| formula | symmetry | case | measured | theory | result |
|---|---|---|---|---|---|
| fcc Ca | Fm-3m | (110) surface, 13.5 Å film | - | PBE+D3(BJ) | DOS within ~0.2 eV of E_F 1.381 states/eV per atom |
| AlIn₃Se₄ | P1 | - | - | PET-OMat-S+D3(BJ) (machine-learned potential) | volume 25.6 Å³ per atom |
| InAlN₂ | I4̄2d | substitutional Sn on the In site, 1 in 8 | - | SevenNet-l3i5 (machine-learned potential) | substitution energy E_sub 0.62 eV |
| GaAl4Sb5 | Imm2 | - | Al0.8Ga0.2Sb (alloy, F-43m): band gap 1.49 eV (300 K, cast ingot, p-type 8.6e17 to 2.8e18 cm-3, optical) | SCAN | calculated largest gap near E_F 1.176 eV; calculated gap between the highest occupied and lowest unoccupied levels 1.176 eV |